Computed values

Q: What does DFT (PBEsol) give for a neutral Ga vacancy defect (VGa) (site 2 of 6) in Ga6As5Sb in P3m1 (36-atom supercell, elemental reference states) (remark: doubtful)?
A: The formation enthalpy is 2.88 eV.

Task: estimate the EAM (force field) result for PdPt4Zr in Cmcm.
Answer: average volume per atom 16.5 Å^3/atom

Q: What does HSEsol give for the (10-10) surface plane of Cu3Co2Zr3 in P-62m (slab thickness = 17.0 Å)?
A: The computed Eg is 0.00 eV.

Q: What does DFT (PBEsol) give for a neutral Li-on-Ba antisite (LiBa) (site 1 of 2) in Nb2Ba3LiO9 in P-3m1 (45-atom supercell, elemental reference states)?
A: The formation enthalpy is 5.03 eV.